According to r2SCAN, Ni2Rh7Ir2 in P-1 has a logarithmic derivative of the magnetic moment with respect to volume of 5.91 and an inverse volume compressibility of 275 GPa.
According to r2SCAN, TaCo4Al3 in I4/mmm has a logarithmic derivative of the magnetic moment with respect to volume of 1.55 and an inverse volume compressibility of 197 GPa.
At the r2SCAN level, Sc4Mg3Ag in P4/mmm shows a logarithmic derivative of the magnetic moment with respect to volume of 2.22 and an inverse volume compressibility of 57.4 GPa.
According to r2SCAN, Hf3Fe2Cu in P4/mmm has a logarithmic derivative of the magnetic moment with respect to volume of 3.25 and an inverse volume compressibility of 136 GPa.
According to r2SCAN, Nb2V2GeSi in P4mm has a logarithmic derivative of the magnetic moment with respect to volume of 12.3 and an inverse volume compressibility of 190 GPa.
According to r2SCAN, V6AlP in Pm-3 has a logarithmic derivative of the magnetic moment with respect to volume of -0.13 and an inverse volume compressibility of 193 GPa.
At the r2SCAN level, Mn2Cu3Ge in P6_3/mmc shows a logarithmic derivative of the magnetic moment with respect to volume of 0.43 and an inverse volume compressibility of 122 GPa.
According to r2SCAN, Ti4Mn3Rh in Pmmm has a logarithmic derivative of the magnetic moment with respect to volume of 7.39 and an inverse volume compressibility of 129 GPa.
According to r2SCAN, ScZrSe2 in Imm2 has a logarithmic derivative of the magnetic moment with respect to volume of 0.72 and an inverse volume compressibility of 104 GPa.
According to r2SCAN, Ti2W2Mn in I4/mmm has a logarithmic derivative of the magnetic moment with respect to volume of 1.89 and an inverse volume compressibility of 154 GPa.
According to r2SCAN, La3Ni4Ga4 in I-43m has a logarithmic derivative of the magnetic moment with respect to volume of 1.33 and an inverse volume compressibility of 95.8 GPa.
According to r2SCAN, Ti5FeZn4 in P4/mmm has a logarithmic derivative of the magnetic moment with respect to volume of 1.75 and an inverse volume compressibility of 119 GPa.